First-principles data

Q: What does hybrid DFT (HSE06) give for V<sub>3</sub>S<sub>4</sub> in P6<sub>3</sub>/m?
A: The hole mass in the heaviest direction is 4.3 m_e, the hole density of states mass is 5.9 m_e and the effective density of valence states at 300 K is 3.6e+20 per cm³.